Simulation summary

1. hydroxylated (0001) surface of α-Al$_2$O$_3$ with a bridging OH density of 15.3 nm⁻², C atom (in CH3Ga; bonded to 3 H and Ga) of the adsorbed product of the step O-H* + O-GaMe2* → (O)2GaMe* + CH4 (earlier: GaMe3 binds at O-H and loses Me as CH4), coverage = 0.73/nm2: PBEsol ΔSCF on r²SCAN+rVV10 geometries (remark: its lab check passed, but had no case like this; the product may have lower forms) C 1s binding energy (referenced to the vacuum level of the adsorbate-free surface, calibrated to one measured line) 288.56 eV
2. bare W(110), C atom (bonded to 3 H and C) of intact adsorbed RuCpEt(CO)2, coverage 0.88 per nm²: r²SCAN ΔSCF on r²SCAN+rVV10 geometries (remark: its lab check passed, but had no case like this) C 1s core-level binding energy relative to E$_F$ (calibrated against one experimental peak) 284.56 eV
3. SiO$_2$(101) (α-cristobalite, single SiOH: 4.9 nm⁻²), C atom (bonded to 3 C) of intact adsorbed Sc(MeCp)3, coverage = 0.61/nm2: HSE06 ΔSCF on r²SCAN+rVV10 geometries (remark: its lab check passed, but had no case like this; partly dissociated, with a bond stretched by over 18%) C 1s binding energy (referenced to the vacuum level of the adsorbate-free surface, calibrated to one measured line) 288.67 eV
4. clean (0001) surface of hexagonal La$_2$O$_3$, C atom (bonded to H, 2 C and Hf; one of 5 alike) of intact adsorbed HfCp(NMe2)3, coverage = 0.83/nm2: HSE06 ΔSCF on r²SCAN+rVV10 geometries (remark: its lab check passed, but had no case like this; a little less sure, as it converged slowly) C 1s binding energy (referenced to the vacuum level of the adsorbate-free surface, calibrated to one measured line) 289.07 eV
5. bare TiN(100), C atom (in C3H8N; bonded to 3 H and C) of the adsorbed product of the step Zr(NEtMe)4 → Zr(NEtMe)3* + NEtMe*, coverage 0.86 per nm²: RPBE ΔSCF on r²SCAN+rVV10 geometries (remark: its lab check passed, but had no case like this; the product may have lower forms; the hole is probably overscreened in this small cell) C 1s core-level binding energy relative to E$_F$ (calibrated against one experimental peak) 285.80 eV
6. non-crystalline HfO$_2$ carrying 6.7 fluorine atoms per nm² of surface, C atom (bonded to 2 H, C and S) of intact adsorbed EtSH, coverage = 0.84/nm2: r²SCAN ΔSCF on r²SCAN+rVV10 geometries (remark: its lab check passed, but had no case like this; one small patch, and a learned potential made the glass; the surface is metastable, as it has a lower form) C 1s binding energy (referenced to the vacuum level of the adsorbate-free surface, calibrated to one measured line) 291.48 eV
7. clean β-Si$_3$N$_4$(0001) surface, C atom (bonded to H and 2 C, and to Si of the surface) of intact adsorbed Ru(EtCp)2, coverage = 0.67/nm2: r²SCAN ΔSCF on r²SCAN+rVV10 geometries (remark: its lab check passed, but had no case like this; the surface is metastable, as it has a lower form; partly dissociated, with a bond stretched by over 18%) C 1s binding energy (referenced to the vacuum level of the adsorbate-free surface, calibrated to one measured line) 289.53 eV
8. bare β-Ga2O3(010), C atom (bonded to 3 H and N; one of 8 alike) of intact adsorbed Hf(NMe2)4, coverage 0.73 per nm²: PBEsol ΔSCF on r²SCAN+rVV10 geometries (remark: its lab check passed, but had no case like this; the surface is metastable, as it has a lower form; partly dissociated, with a bond stretched by over 18%; a bond of the surface opens) C 1s binding energy (referenced to the vacuum level of the adsorbate-free surface, calibrated to one measured line) 291.35 eV
9. (2×2) phase of fcc-site O on Ir(111) at 1/4 ML coverage, C atom (bonded to 3 H and Si; one of 2 alike) of intact adsorbed SiMe2Cl2, coverage = 0.98/nm2: r²SCAN ΔSCF on r²SCAN+rVV10 geometries (remark: its lab check passed, but had no case like this; at best metastable, as a reacted form is lower) C 1s core-level binding energy relative to E$_F$ (calibrated against one experimental peak) 284.05 eV
10. bare Ta(110), C atom (in C5H5Ru; bonded to H, 2 C and Ru; one of 5 alike) of the adsorbed product of the step RuCp2 → Ru(C5H5)* + C5H5*, coverage 0.81 per nm²: RPBE ΔSCF on r²SCAN+rVV10 geometries (remark: its lab check passed, but had no case like this; the product may have lower forms) C 1s core-level binding energy relative to E$_F$ (calibrated against one experimental peak) 284.26 eV
11. hydroxylated anatase TiO$_2$(001) at a terminal OH coverage of 4.7 nm⁻², C atom (in C6H18N3O3Ti; bonded to 3 H and N; one of 5 alike) of the adsorbed product of the step O-Ti(NMe2)3* + O3 → O-Ti(NMe2)2(NMeCH2-OOOH)* (earlier: Ti(NMe2)4 binds at O-H and loses NMe2 as HNMe2), coverage = 0.78/nm2: r²SCAN ΔSCF on r²SCAN+rVV10 geometries (remark: its lab check passed, but had no case like this; the real surface's full reconstruction is left out; the product may have lower forms) C 1s binding energy (referenced to the vacuum level of the adsorbate-free surface, calibrated to one measured line) 290.96 eV
12. amorphous Si$_2$N$_2$O surface bearing 1.7 NH$_2$, 3.4 OH and 3.4 NH nm⁻², C atom (in C2HF3O2; bonded to 2 O and C, and to N of the surface) of reacted CF3COOH (inserted into a surface Si-N bond), coverage = 0.85/nm2: PBEsol ΔSCF on r²SCAN+rVV10 geometries (remark: its lab check passed, but had no case like this; one small patch, and a learned potential made the glass; the surface is metastable, as it has a lower form; other products may be lower) C 1s binding energy (referenced to the vacuum level of the adsorbate-free surface, calibrated to one measured line) 294.63 eV
13. hydroxylated monoclinic ZrO2(001), with 7.5 bridging OH per nm², C atom (in C5H7O2; bonded to 3 H and C; one of 2 alike) of reacted acetylacetone (enol) (split into C5H7O2 (on Zr) and H (on O)), coverage 0.93 per nm²: HSE06 ΔSCF on r²SCAN+rVV10 geometries (remark: its lab check passed, but had no case like this; other products may be lower) C 1s binding energy (referenced to the vacuum level of the adsorbate-free surface, calibrated to one measured line) 289.86 eV
14. bare GaN(10-10) surface, C atom (in C2H5; bonded to 2 H and C, and to Ga of the surface; one of 2 alike) of reacted AlEt3 (split into C2H5Al (on Ga and N) and 2 × C2H5 (on Ga)), coverage = 1.01/nm2: HSE06 ΔSCF on r²SCAN+rVV10 geometries (remark: its lab check passed, but had no case like this; other products may be lower) C 1s binding energy (referenced to the vacuum level of the adsorbate-free surface, calibrated to one measured line) 288.56 eV
15. Ru(0001), with a quarter layer of O in hcp hollows (2×2), C atom (bonded to H and 2 C) of intact adsorbed 2,2,6,6-tetramethyl-3,5-heptanedione (enol), coverage 0.57 per nm²: r²SCAN ΔSCF on r²SCAN+rVV10 geometries (remark: its lab check passed, but had no case like this) C 1s core-level binding energy relative to E$_F$ (calibrated against one experimental peak) 284.17 eV
16. bare AlN(10-10) surface, C atom (in C12H10Co2O6; bonded to H, 2 C and 2 Co) of reacted dicobalt hexacarbonyl tert-butylacetylene (rearranged), coverage = 0.59/nm2: PBEsol ΔSCF on r²SCAN+rVV10 geometries (remark: its lab check passed, but had no case like this; other products may be lower; less sure, as electrons probably drifted into a level that the hole pulls down) C 1s binding energy (referenced to the vacuum level of the adsorbate-free surface, calibrated to one measured line) 290.40 eV